At the r2SCAN, for the best-conducting or the mean polarisation level, MgTaN2 (P63/mmc) shows a lowest plasmon energy (best-conducting or mean polarization) of 1.01 eV.